Simulation summary

At the SevenNet-l3i5 (machine-learned potential) level, AgCsTe (space group P6_3/mmc) shows a second-order elastic constant C44 of 7.03 GPa, a Poisson's ratio from the Hill-averaged bulk and shear moduli of 0.266, an aggregate compressional wave velocity V_P of 2.506 km s⁻¹, a transverse acoustic velocity v_T in polycrystalline form of 1.415 km s⁻¹ and a Debye characteristic temperature from elastic data of 138.6 K.

At the PET-OMAD-S (machine-learned potential) level, InPO4 (space group I41/amd) shows a second-order elastic constant C44 of 67.92 GPa, a Poisson's ratio from the Hill-averaged bulk and shear moduli of 0.317, an aggregate compressional wave velocity V_P of 6.657 km s⁻¹, a transverse acoustic velocity v_T in polycrystalline form of 3.449 km s⁻¹ and a Debye characteristic temperature from elastic data of 515.6 K.

According to PET-OMAD-S (machine-learned potential), CaIn2Se4 (space group I422) has a second-order elastic constant C44 of 16.24 GPa, a Poisson's ratio from the Hill-averaged bulk and shear moduli of 0.296, an aggregate compressional wave velocity V_P of 3.262 km s⁻¹, a transverse acoustic velocity v_T in polycrystalline form of 1.755 km s⁻¹ and a Debye characteristic temperature from elastic data of 195.2 K.

At the PET-OMAD-S (machine-learned potential) level, Ba2CuGa2Zn (space group P-6m2) shows a second-order elastic constant C44 of 12.74 GPa, a Poisson's ratio from the Hill-averaged bulk and shear moduli of 0.348, an aggregate compressional wave velocity V_P of 3.166 km s⁻¹, a transverse acoustic velocity v_T in polycrystalline form of 1.528 km s⁻¹ and a Debye characteristic temperature from elastic data of 170.8 K.

According to MACE-MPA-0 (machine-learned potential), AuCuZr (space group P-6m2) has a second-order elastic constant C44 of 32.78 GPa, a Poisson's ratio from the Hill-averaged bulk and shear moduli of 0.349, an aggregate compressional wave velocity V_P of 4.177 km s⁻¹, a transverse acoustic velocity v_T in polycrystalline form of 2.010 km s⁻¹ and a Debye characteristic temperature from elastic data of 259.8 K.

At the PET-OMAD-S (machine-learned potential) level, Mg4ZnSn (space group P4/mmm) shows a second-order elastic constant C44 of 15.94 GPa, a Poisson's ratio from the Hill-averaged bulk and shear moduli of 0.326, an aggregate compressional wave velocity V_P of 4.404 km s⁻¹, a transverse acoustic velocity v_T in polycrystalline form of 2.239 km s⁻¹ and a Debye characteristic temperature from elastic data of 259.6 K.

At the Stillinger-Weber (force field) level, CdS3Se3Zn5 (space group P3m1) shows a second-order elastic constant C44 of 33.90 GPa, a Poisson's ratio from the Hill-averaged bulk and shear moduli of 0.298, an aggregate compressional wave velocity V_P of 4.999 km s⁻¹, a transverse acoustic velocity v_T in polycrystalline form of 2.681 km s⁻¹ and a Debye characteristic temperature from elastic data of 317.2 K.

According to SevenNet-0 (machine-learned potential), AsLa2Se (space group P4/mmm) has a second-order elastic constant C44 of 13.97 GPa, a Poisson's ratio from the Hill-averaged bulk and shear moduli of 0.342, an aggregate compressional wave velocity V_P of 4.049 km s⁻¹, a transverse acoustic velocity v_T in polycrystalline form of 1.983 km s⁻¹ and a Debye characteristic temperature from elastic data of 216.3 K.